At the r²SCAN+D3(BJ) level, double perovskite Ba2LuBiO6 shows a computed largest energy gap near the Fermi level of 2.371 eV and a computed ε(lowest unoccupied) − ε(highest occupied) of 2.371 eV.
According to DFT-PBEsol, a neutral native Ru interstitial in 6H-perovskite Ba3LaRu2O9 (30-atom cell) has a DOS near EF (about ±0.4 eV) of 0.443 states/eV per atom, a degree of spin polarisation around EF of -37.29 %, a net magnetic moment of the simulation cell (spin only) of 5.977 Bohr magnetons and a highest spin moment of any atom of 0.793 Bohr magnetons.
According to DFT-HSE06, Sc2Pd2Ga (Immm) has a DOS near EF (about ±0.4 eV) of 0.472 states/eV per atom.
According to DFT-PBEsol, Cs4TeSe5 (No. 8) has a hole conductivity effective mass (directional harmonic mean) of 1.270 mₑ and a ΔH_mix relative to Cs2Te3 (Cmc21) and Cs2Se3 (Cmc21) of -25.70 meV per atom.
At the r²SCAN+rVV10 level, BaPbZr2O6 (No. 146) (remark: doubtful: it includes the strain energy of another functional's geometry) shows a ΔH_mix relative to PbZrO3 (R-3) and BaZrO3 (R-3) of -7.169 meV per atom.
At the DFT-PBEsol level, Ni2CuSn4 (No. 166) (remark: without LO-TO splitting) shows a highest optical phonon frequency at Γ of 231 cm⁻¹.
At the DFT-r2SCAN level, HfMoN2 (No. 187) shows a lattice parameter a of 3.620 Å and a lattice parameter c of 4.438 Å.
At the HSE12 level, the (110) surface of ScAgCuIn (F-43m) (6.9 Å film) shows a DOS near EF (about ±0.2 eV) of 0.416 states/eV per atom.
At the DFT-PBEsol level, a neutral native Ca interstitial in Ca8N4Se (No. 119) (26-atom cell) shows a computed largest energy gap near the Fermi level of 0.305 eV and a computed ε(lowest unoccupied) − ε(highest occupied) of 0.000 eV.
According to rev-vdW-DF2, a sheet of 1T-HfSe2 (P-3m1) (1 layer) has an electron band mass of 0.32 mₑ.
At the optPBE-vdW level, La6Sc3Pd2Ir10Sb9 (No. 3) (far pair) (remark: doubtful: it includes the strain energy of another functional's geometry) shows a pair binding energy (negative = bound) of 0.273 eV.
At the DFT-r2SCAN level, Sb substituting for Se (site 1 of 2) in Cu3PS2Se2 (Pmn21) (1 in 8) shows a substitution energy of 1.38 eV.
According to r²SCAN+SOC, substitutional Bi on the Te site (next to 1 Cd, 1 Pb and 4 Sn) in Pb2CdSnTe4 (No. 99) (1 in 16) (remark: doubtful: it includes the strain energy of another functional's geometry) has a substitution energy of 1.05 eV.
At the DFT-r2SCAN level, InGa4NAs4 (No. 8) shows a lattice parameter a of 12.87 Å, a b lattice parameter of 3.915 Å, a lattice parameter c of 9.615 Å, a D_calc of 5.610 g/cm3, an average nearest-neighbor distance ⟨dNN⟩ of 2.285 Å and a lattice parameter β (conventional cell) of 120.2 degrees.
At the rVV10 level, a sheet of ErSeI (Pmmn) (2 layers) (remark: not the ground state) shows a net magnetic moment μ of 0.99 μB/atom.
According to DD-PBE0, CsKPdH6 (No. 216) has a computed band-gap energy of 6.07 eV.
At the DFT-HSE06 level, AgCuGa2Te2Se2 (No. 5) shows a formation enthalpy of -0.49 eV atom⁻¹.
According to DFT-r2SCAN, the (001) surface of Ca4In2O (No. 141) (6.8 Å film) has a surface energy γ of 0.73 J/m^2.
According to rev-vdW-DF2, substitutional Ag on the Pb site in alpha-PbO (6.25% Ag) has a net magnetic moment of the simulation cell (spin only) of 0.999 Bohr magnetons and a highest spin moment of any atom of 0.364 Bohr magnetons.
At the PET-OMat-S (machine-learned potential) level, a neutral missing Mg atom in MgTiNi (No. 129) (24-atom cell, from the pure elements) shows an E_form of 1.59 eV.
At the optPBE-vdW level, La3In2Ga2 (No. 12) shows a DOS near EF (about ±0.2 eV) of 0.840 states/eV per atom.
According to DFT-r2SCAN, BaPbAl4O8 (Pm) (remark: doubtful) has a hole conductivity effective mass (directional harmonic mean) of 1.699 mₑ.
According to DFT-HSE06, substitutional Nb on the W site (next to 11 Pd and 1 W) in W3Pd13 (No. 38) (1 in 6) has a DOS near EF (about ±0.4 eV) of 0.504 states/eV per atom.
At the optB88-vdW level, a neutral Pd-on-Au antisite (8-fold site) in SrPdAu4 (P-6m2) (36-atom cell, from the pure elements) (remark: doubtful: it includes the strain energy of another functional's geometry) shows an E_form of -0.18 eV.
According to DFT-r2SCAN, the (101) surface of V3Cr2Ru (No. 123) (11.0 Å film) has a DOS near EF (about ±0.2 eV) of 0.877 states/eV per atom.
At the DFT-HSE06 level, a neutral missing Rh atom in Mg4Rh2Ag3 (No. 164) (36-atom cell, from the pure elements) (remark: doubtful: it includes the strain energy of another functional's geometry) shows an E_form of 1.39 eV.
At the LAK level, a neutral missing La atom (next to 8 Ge and 8 Pd) in La2Pd4Ge3As (No. 99) (30-atom cell) shows a DOS near EF (about ±0.4 eV) of 0.513 states/eV per atom.
At the DFT-r2SCAN level, the (110) surface of Rb2RhCo2S4 (No. 69) (4.9 Å film) shows a surface energy γ of 0.72 J/m^2.
According to PBEsol+U, a neutral missing Mg atom (site 2 of 3) in Mg6CdZnS8 (No. 123) (32-atom cell) (remark: doubtful: the moment doesn't fit the electron count, so bands are partly filled on this k-mesh) has a computed largest energy gap near the Fermi level of 0.276 eV and a computed ε(lowest unoccupied) − ε(highest occupied) of 0.000 eV.
At the mBEEF level, a neutral missing Si atom in Cs2SiH6 (No. 225) (36-atom cell, from the pure elements) (remark: doubtful: it includes the strain energy of another functional's geometry) shows an E_form of 2.02 eV.
According to DFT-r2SCAN, MgLa2Rh3Ge4 (No. 115) has a DOS near EF (about ±0.4 eV) of 0.589 states/eV per atom.
At the DFT-r2SCAN level, the (001) surface of Te (No. 221) (9.5 Å film) shows a computed band-gap energy of 0.00 eV. In the lab, bulk Te (P3121) shows a band gap of 0.33 eV (298 K).